* tetragonal Zn2SnSe4 in No. 82: RS-DDH calculated direct band gap 1.750 eV
* trigonal Sn4Si3C in No. 156: LDA density of states N(E) averaged over approximately EF ± 0.2 eV 0.145 states/eV per atom
* cubic Ir4Sn7Pb in No. 215: PBEsol calculated electronic band gap 0.00 eV
* RbAlPH in P63mc, +1.5% biaxial strain in the (0001) plane: LDA min. optical phonon freq. at Γ (imag. as negative) 66.58 cm-1